Calculations on interstitial H near the interface of SiO2 on relaxed Si0.75Ge0.25(001) (5.8 Å into the amorphous SiO2 from interface 2, bonded to 1 O at charge +1, bonded to 1 Si at charge -1) with HISS (remark: one site in one model; shallow levels aren't counted; its depth differs with its charge) yield a stable charge with the Fermi level at the VBM of Si0.75Ge0.25 of 1 e and a stable charge with the Fermi level at the CBM of Si0.75Ge0.25 of -1 e.
Calculations on N on Si's site near the interface of pseudomorphic Si0.75Ge0.25 on Si(001) (depth 3.7 Å in Si (interface 1), site coordinated by 4 Si) with TASK (remark: one site in one model; shallow levels aren't counted) yield a stable charge with the Fermi level at the VBM of Si0.75Ge0.25 of 0.00 e and a stable charge with the Fermi level at the CBM of Si0.75Ge0.25 of -1 e.